Ce2Co2Si5Ge (Amm2)
functional: SevenNet-l3i5 (machine-learned potential)
formation energy per atom: -0.7 eV atom⁻¹

tetragonal Ba1 Ca1 O6 Ru1 Sr1 (I-4)
functional: DFT (PBEsol)
formation energy per atom: -2.3 eV atom⁻¹